[rev-vdW-DF2] RhCl(CO)2* → Rh(CO)2* + Cl* on Rh(211) already carrying 7.5 × 10¹⁴ CH3/cm², A = 1.07 nm² (remark: the barrier may be too high, as the path starts above the reactants' lowest state; the saddle has no imaginary mode on a rigid slab): TS Rh···Cl distance (bond cleavage) = 2.80 Å, total net Bader charge of the adsorbed species in the TS geometry = -0.64 e, ΔZPE‡ (forward) = -0.01 eV
[rev-vdW-DF2] RhCl2* dissociation to RhCl* and Cl* on the Al/Rh-terminated RhAl(110) surface at a preadsorbed CH coverage of 7.9 nm⁻², A = 1.01 nm² (remark: the barrier may be too high, as the path starts above the reactants' lowest state; the saddle has no imaginary mode on a rigid slab; the surface itself rearranges; the layer rearranges into a higher form than its reference, and a lower one may exist; the search may have missed a lower arrangement of the layer; the barrier may be too low, as DFT didn't follow the whole path): TS Rh···Cl distance (bond cleavage) = 2.87 Å, total net Bader charge of the adsorbed species in the TS geometry = -1.80 e, ΔZPE‡ (forward) = -0.01 eV